Computed values

ωB97M-V/SMD//B3LYP-D4 predicts that the scission of the Si-N bond of Si(OH)$_3$-NH$_2$ (a Si3N4 model cluster) by HF$_2$⁻ in aqueous solution (associative pathway, 4 additional explicit waters, etchant concentration 1 mol/L) (remark: this method missed its lab check; ωB97M-V's Si-N barriers are far below those from measured etch rates) has a Gibbs energy barrier at 25 °C (largest rise from the reactants or any minimum reached first) of 23.8 kJ/mol, a log10 of the Eyring rate per bond in s⁻¹ (25 °C, 1 mol/L of etchant) of 8.6 and a log10 of the second-order Eyring rate constant per bond in L mol⁻¹ s⁻¹ (25 °C, dilute limit) of 8.6.
r2SCAN ΔSCF gives an O atom (of a hydroxyl; neighbours Ga at 2.08 Å (which has 5 O), In at 2.18 Å (5 O), In at 2.38 Å (6 O); H at 0.989 Å; 0.99 Å from the defect) at interstitial H (charge +1; as a hydroxyl; nearest metals Ga at 2.4 Å, Zn at 2.5 Å, In at 2.6 Å, In at 2.8 Å and Zn at 3.4 Å) in In-Ga-Zn oxide (amorphous, 1:4:1 metal atomic ratio) (remark: a learned potential made the glass; without the cell's charged background, about 0.2 eV higher per unit of positive charge) a core-level O 1s binding-energy shift (relative to its element's mean in the defect-free film) of 1.61 eV.
r2SCAN predicts that a Li$_{\mathrm{Ga}}$-B$_{\mathrm{Ga}}$ pair in wurtzite GaN (P6$_3$mc) (charge -1, C1 symmetry, local vibrational mode: the 6th highest of 9, in a phonon gap) (remark: its lab check passed, but had no case like this) has an isotope shift of the harmonic wavenumber (¹⁰B in place of ¹¹B at the defect's B) of 4.5 cm-1 and an isotope shift of the harmonic wavenumber (¹⁵N in place of ¹⁴N at an N 1.60 Å from the defect's B) of -3.9 cm-1.
PBEsol gives the band of the C-H stretch of CH3 bonded to N (the lower in wavenumber of 2 such; 4 modes per cell) at the reacting site after the step O-SiMe3* + Sn(NMe2)4 → O-Sn(NMe2)3* + SiMe3(NMe2) (earlier: SiMe3(NMe2) binds at O-H and loses NMe2 as HNMe2) on alpha-cristobalite SiO$_2$ (101) surface carrying 4.9 × 10¹⁴ single silanols/cm² (cell covering 1.6 square nanometres) (remark: the product may have lower forms) a mean length of the stretching bonds of 1.111 Å.
LDA predicts that calcium- and silicon-codoped wurtzite GaN, with 8.33% and 8.33% of cation sites occupied, respectively ((0001) film, in-plane biaxial strain 0%, a single quasi-random Ga$_{40}$Ca$_4$Si$_4$N$_{48}$ configuration, best (lowest) unconstrained path found for reversing P in 48 f.u.) (remark: not checked against measurements) has a switching barrier of 99.5 meV per formula unit.
binary-encounter-Bethe (BEB) theory on G0W0 levels//ωB97X-D3(BJ) predicts that gaseous ZrCl3(OPh) (name: trichloro(phenoxo)zirconium) (remark: not checked against measurements) has a total electron-impact ionization cross section at 10 eV of 0.187 Å², a total electron-impact ionization cross section at 12 eV of 0.864 Å², a total electron-impact ionization cross section at 15 eV of 4.27 Å², a total electron-impact ionization cross section at 20 eV of 10.9 Å², a total electron-impact ionization cross section at 30 eV of 20.1 Å² and a total electron-impact ionization cross section at 50 eV of 27.6 Å².
HSE06 on r2SCAN geometries predicts that an O atom (bonded to 3 Ga; 2.74 Å from the defect) at interstitial H (charge +1; as a hydroxyl; nearest metals Ga at 2.3 Å, Zn at 2.4 Å, Zn at 2.8 Å, Ga at 3.0 Å and Ga at 3.3 Å) in amorphous oxide of Ga and Zn in the atomic ratio 5:1 (remark: such values missed their lab check; a learned potential made the glass) has a quadrupole coupling C_Q of ¹⁷O of 5.03 MHz.
HSE06 ΔSCF on r2SCAN+rVV10 geometries gives an F atom (bonded to Cl) of intact adsorbed ClF3 on clean (-111)-oriented monoclinic ZrO$_2$ surface (at a coverage of 0.75/nm²) (remark: its lab check passed, but had no case like this; at best metastable, as a reacted form is lower; less sure, as electrons probably drifted into a level that the hole pulls down) a core-level F 1s binding energy (from the vacuum level of the adsorbate-free surface, calibrated to one measured line) of 689.23 eV.
PBE0-D3(BJ)//ωB97X-D3(BJ) gives the bimolecular gas-phase insertion step GeH$_2$ + Al(CH$_3$)$_2$Cl → Al(GeH$_2$CH$_3$)(CH$_3$)Cl a reaction enthalpy at 298 K of -177.1 kJ/mol.
r2SCAN gives an O atom (bonded to 2 In and 1 Zn; 2.81 Å from the defect) at an O vacancy holding two H (charge 0; as two H on metals; the missing O was bonded to 1 Ga and 2 Zn; nearest metals Ga at 1.9 Å, Zn at 1.9 Å, Zn at 2.1 Å, Zn at 3.1 Å and Ga at 3.3 Å) in In-Ga-Zn oxide (amorphous, 1:1:2 metal atomic ratio) (remark: not checked against measurements; a learned potential made the glass; with the core hole its sign may differ) an initial-state O 1s binding-energy shift (relative to its element's mean in the defect-free film) of -0.77 eV and an initial-state O 1s binding-energy shift (relative to the same atom without the defect) of 0.01 eV.
BEEF-vdW on rev-vdW-DF2 geometries predicts that an ordered monolayer of the thiol C12H26S (R-SH → RS* + ½ H2, R = dodecyl) on clean ruthenium (10-10) surface (2-molecule cell, 3.49 molecules/nm²) (remark: not checked against measurements) has a reaction energy per molecule (from the uncoated surface and the gas, negative if favourable) of -2.67 eV and a work function of the uncoated surface of 4.95 eV.
r2SCAN+rVV10 gives Ca/O co-substituted B1-AlN (Ca on 2.08% of cation sites, O on 2.08% of anion sites) (fully relaxed Al$_{47}$CaN$_{47}$O supercell, one special quasi-random structure) a mean Bader charge of Al of 2.54 e, a mean Bader charge of Ca of 1.37 e, a mean Bader charge of N of -2.54 e and a mean Bader charge of O of -1.75 e.
r2SCAN predicts that a Mg$_{\mathrm{C}}$-B$_{\mathrm{C}}$ pair in C (Fd-3m) (charge 0, Cs but nearly C3v symmetry, local vibrational mode: the 2nd highest of 2) has a harmonic wavenumber of 1378 cm-1 and a harmonic wavenumber (¹⁰B in place of ¹¹B at the defect's B) of 1400 cm-1.
r2SCAN molecular dynamics predicts that one impact of a neutral 15 eV Ar atom on Mo(110) + 0.5 ML O (3-fold hollow, 2×1) (incident along the normal, on a line that passes 0.97 Å from Mo 0.1 Å below the top and 1.70 Å from Mo at the top, slab at 0 K, depths below the host's highest atom, negative above it) (remark: one trajectory, not a mean) has a kinetic energy of the projectile (at 52.7 fs) of 2.80 eV, a kinetic energy of the projectile (at 67.5 fs) of 4.52 eV, a kinetic energy of the projectile (at 81 fs) of 5.07 eV, a kinetic energy of the projectile (at 94.1 fs) of 5.21 eV, a kinetic energy of the projectile (at 107 fs) of 5.23 eV and a kinetic energy of the projectile (at 119.9 fs) of 5.22 eV.
r2SCAN on HSE06 geometries predicts that F on O's site next to Ti on Hf's site in HfO2 (Pca21) (charge -1, spin 1, on the O site with 3 Hf at a mean 2.10 Å, about C1 symmetry, nucleus: O with 3 Hf at 2.10 to 2.16 Å and 1 Ti at 2.19 Å, 2.19 Å from the atom with the most spin) (remark: the electron may be partly the host's own; in a test radical the isotropic part was over 25% off the all-electron value) has an isotropic ¹⁷O hyperfine coupling a of -0.75 MHz and an axial ¹⁷O hyperfine coupling b (A∥ = a + 2b) of -1.18 MHz.
ωB97M-V//ωB97X-D3(BJ) gives the gas-phase protolysis WF6 + PH3 → W(PH2)F5 + HF a Eckart tunneling factor at the highest transition state (100 °C) of 1.9, a Eckart tunneling factor at the highest transition state (200 °C) of 1.5, a Eckart tunneling factor at the highest transition state (300 °C) of 1.3 and a Eckart tunneling factor at the highest transition state (400 °C) of 1.2.
ωB97M-V//r2SCAN+rVV10 predicts that the reaction Y* + 3 HCl(g) + N2H4(g) → Y vacancy holding 3 H + YCl3(N2H4)(g) at a top Y atom (originally bonded to 5 O) on bare (111) facet of bixbyite-structured Y$_2$O$_3$ (simulation cell with a 1.94 nm² cross-section parallel to the surface) (remark: not checked against measurements) has an overall reaction energy per atom removed of -1.60 eV.
r2SCAN predicts that an O atom (bonded to 2 Ga and 2 Zn; 3.83 Å from the defect) at an O vacancy with one H 2.4 Å away (charge -1; as H on metal; the missing O was bonded to 1 Ga and 2 Zn; the metals nearest to the vacant site are Ga at 1.4 Å, Zn at 1.6 Å, Zn at 1.7 Å, Ga at 3.3 Å and Ga at 3.4 Å) in amorphous oxide of Ga and Zn in the atomic ratio 1:1 (remark: such values missed their lab check; a learned potential made the glass; metals trap two of the electrons) has a quadrupole coupling C_Q of ¹⁷O of -2.63 MHz and a field-gradient asymmetry η of 0.68.
PBEsol on r2SCAN geometries predicts that Sb on Al's site in Al3Sc (Pm-3m) (rich limits set by the pure elements or spontaneous vacancies, ignoring other compounds) (remark: not checked against measurements) has a solution energy (Al-rich, Sb from bulk Sb) of 0.72 eV and a solution energy (Sc-rich, Sb from bulk Sb) of 0.08 eV.
r2SCAN+rVV10 predicts that the etch step (*N)3SiF + FNO(g) → (*N)2SiF2 + *N(NO) (FNO breaking the Si-N back bond) on amorphous Si3N4 with 4.3 F and 4.3 NH per nm² (at the Si that starts bonded to F at 1.58, N at 1.73, N at 1.77 and N at 1.80 Å, whose 1.77 Å bond breaks, 1.16 nm² cell) (remark: its edge-sharing tetrahedra may be unusually reactive; one patch of a glass that a learned potential made; one site of one small amorphous model; the surface is metastable, as it has a lower form) has a zero-point correction to the reaction energy (from the separated reactants to the product) of 0.09 eV.
r2SCAN predicts that Mg on Si's site next to P on C's site in 4H-SiC (P63mc) (on the quasi-cubic site of C and the quasi-cubic site of Si, net spin 1 μB at charge 0 and 0 μB at charge -1) (remark: from an extrapolated curve; such barriers missed their lab check, and real ones can be far lower) has a classical capture barrier from the configuration-coordinate curves (hole capture at charge -1) of 0.27 eV.
optB86b-vdW predicts that a bilayer of GaSe-type GaInS2 (S-In-Ga-S from the bottom) on PtSe2 sliding from AbC AbbA to AbC BccB stacking (sites labeled bottom to top, uppercase for anions and lowercase for cations, strained to the same lattice parameter) (remark: not checked against measurements; sensitive to the choice of valence shells) has an interlayer binding energy (in AbC AbbA stacking) of 20.57 meV/Å², a sliding barrier (out of AbC AbbA stacking) of 19.70 meV per unit cell, a sliding barrier per area (out of AbC AbbA stacking) of 1.647 meV/Å², a sliding barrier (out of AbC BccB stacking) of 14.54 meV per unit cell and a peak interlayer shear stress (out of AbC AbbA stacking) of 396 MPa.
B2GP-PLYP-D3(BJ)//ωB97X-D3(BJ) gives the gas-phase dissociative electron attachment e⁻ + YCl3(thf) → YCl2(thf)⁻ (as loosely held pieces) + Cl (thf: tetrahydrofuran) (remark: not checked against measurements) a thermochemical threshold energy at 0 K of 5.20 eV.
r2SCAN predicts that vacancy-assisted lanthanum migration in ScAl (Pm-3m) (occupying the Sc lattice site, associated with a missing Sc atom) (remark: this method missed its lab check; the whole cell distorts, so it may depend on the cell's size; may not be converged with the cell's size; an upper bound) has an activation energy of diffusion at a fixed vacancy concentration of 1.60 eV.